According to DFT-HSE06, Li2Ta4O11 (space group R-3c) has a ΔHf of -2.8 eV per atom.
According to r²SCAN+U, NaNO2 (space group Imm2) (no spin) has a ΔHf of -1.0 eV per atom. Experiment gives NaNO2 (Imm2) a formation enthalpy of -359.4 kJ/mol (298 K).
According to DFT-r2SCAN, Ti4SiC2 (space group Cmcm) has a ΔHf of -0.8 eV per atom.
According to r²SCAN+rVV10, K2SnP2S6 (space group P-3) has a ΔHf of -0.8 eV per atom.
According to DFT-r2SCAN, TiPtZn2 (space group F-43m) has a ΔHf of -0.6 eV per atom.
At the DFT-r2SCAN level, Gd2Ti2O5S2 (space group I4/mmm) shows a ΔHf of -3.2 eV per atom.
At the DFT-r2SCAN level, Ti4NbIn3 (space group I4/mmm) shows a ΔHf of -0.2 eV per atom.